Calculations on an O vacancy with 2 N in place of 2 O beside it near the interface of amorphous HfO₂ on amorphous SiO₂ (1.2 Å into the amorphous HfO2 from interface 1) with HISS (remark: one site in one model; a nearby site is lower; a lower state of another sort isn't counted; a lower structure may be missing; not checked against measurements) yield an E_pass (N₂ and O₂ molecular references, < 0 if exothermic) at EF = E_midgap of amorphous HfO₂ of 7.77 eV.